* Ba2CaSe4Sn (space group P2/m): r2SCAN+rVV10 formation energy relative to the convex hull 75 meV/atom, cohesive energy E_c 4.46 eV atom⁻¹, calculated density 4.99 g/cm^3, formation energy per atom including spin-orbit coupling -1.837 eV atom⁻¹
* C14H13N3O8 (space group P-1): r2SCAN+rVV10 formation energy relative to the convex hull 308 meV/atom, cohesive energy E_c 4.98 eV atom⁻¹, calculated density 1.75 g/cm^3